{"formula": "Fe9Ti3O16", "sg": "Pnnm", "xc": "r2SCAN+U", "net spin moment [Bohr magnetons per atom]": 0.1}
{"formula": "tetragonal FeCoGa₂", "sg": "P4/mmm", "xc": "r²SCAN", "Fe 3d partial density of states at the Fermi level per eV per Fe atom": 0.41, "Co 3d partial density of states at the Fermi level per eV per Co atom": 0.34, "Ga 4s partial density of states at the Fermi level per eV per Ga atom": 0.003, "Ga 4p partial density of states at the Fermi level per eV per Ga atom": 0.067}
{"formula": "orthorhombic Cs₂Cu₂VTe₄", "sg": "C222", "xc": "HSE", "theoretical Eg (direct) [eV]": 1.04}
{"formula": "LaRu2Sb2", "sg": "I4/mmm", "xc": "r²SCAN", "imaginary dielectric function ε2 (interband only) at 0.5 eV": 26, "imaginary dielectric function ε2 (interband only) at 0.75 eV": 23, "imaginary dielectric function ε2 (interband only) at 1 eV": 17, "imaginary dielectric function ε2 (interband only) at 1.25 eV": 14, "imaginary dielectric function ε2 (interband only) at 1.5 eV": 15, "imaginary dielectric function ε2 (interband only) at 2 eV": 18}